First-principles data

Within DFT-r2SCAN, the Zr-Ir-Sn compound ZrIrSn in P-62c, no. 190 is found to have an E_coh of 6.16 eV per atom. B33 HfPt in Cmcm, no. 63 was studied in DFT-r2SCAN, where its E_coh equals 7.28 eV per atom.